Calculated properties

Task: estimate the PET-OMat-S (machine-learned potential) result for PbSi4C5 [Imm2, #44].
Answer: lowest zone-center optical phonon frequency (negative if imaginary) 128.0 1/cm, lattice thermal conductivity (κ_xx + κ_yy + κ_zz)/3 at 300 K 89.22 W m⁻¹ K⁻¹ and isotopically pure lattice thermal conductivity κ_pure at 300 K, averaged over x, y and z 95.61 W m⁻¹ K⁻¹

Q: What does RPA@r²SCAN give for TiPtSi [F-43m]?
A: The ΔH_f is -0.92 eV atom⁻¹.

Q: What does BLYP give for LiNbO3-type ZnSnO3 (+3% biaxial strain in (11-20), no Poisson relaxation)?
A: The calculated minimum direct energy gap is 0.482 eV.
In experiments on unstrained ZnSnO3 (R3c), the band gap is 3.4 eV.

Task: estimate the HSEsol result for the Ca-Mg-Cu compound Ca2Mg3Cu [R-3m, #166].
Answer: calculated E_g 0.00 eV

Task: estimate the PET-OMat-S (machine-learned potential) result for the Cr-Fe-Co-Al compound Cr2FeCoAl8 [I4/mmm, #139] (remark: not the ground state).
Answer: lowest zone-center optical phonon frequency (negative if imaginary) 125.6 1/cm

Task: estimate the DFT-HSE06 result for ScGaN2 (scandium gallium nitride) [Cm, #8] (-1% [010] uniaxial strain).
Answer: volume per atom 12.4 Å3/atom

Q: What does DFT-PBEsol give for SnPtO4 (tin platinum oxide) [I4_1md, #109] (remark: without LO-TO splitting)?
A: The maximum zone-center phonon frequency (no LO-TO splitting) is 767 1/cm.

Task: estimate the DFT-HSE06 result for LuInAl2O6 (lutetium indium aluminum oxide) [P-3m1, #164].
Answer: ΔH_f -2.86 eV atom⁻¹